First-principles data

Calculations on a complex of N incorporated on the O sublattice and Ag incorporated on the Zn sublattice in wurtzite ZnO (charge -1, spin 1/2, about C3v symmetry, nucleus: Zn with 1 N at 1.92 Å and 3 O at 1.99 to 2.02 Å, 1.92 Å from the atom with the most spin, mean of 3 alike) with DD-PBE0 on HSE06 geometries (remark: the isotropic part lacks core polarization) yield an isotropic ⁶⁷Zn hyperfine coupling a of -19.4 MHz and an axial ⁶⁷Zn hyperfine coupling b (A∥ = a + 2b) of -1.88 MHz.